Computed values

Within HSE06, a neutral Ru-on-Zr antisite (14-fold site) in Zr6RuTe2 (P31m) (27-atom cell) is found to have a D(E) averaged from about 0.4 eV below to about 0.4 eV above E_F of 0.537 states/eV per atom. ZnPbAsSb (I212121) was studied in HSE06, where its D(E) averaged from about 0.4 eV below to about 0.4 eV above E_F equals 0.078 states/eV per atom. Sc_In⁰ in intermetallic ScZr9In2 (P4/mmm) (24-atom simulation cell) was studied in MS0, where its D(E) averaged from about 0.4 eV below to about 0.4 eV above E_F equals 1.144 states/eV per atom. Within HISS, Nb substituting for Ta in TiTaIr2 (P4/mmm) (1 in 8) is found to have a D(E) averaged from about 0.4 eV below to about 0.4 eV above E_F of 0.200 states/eV per atom.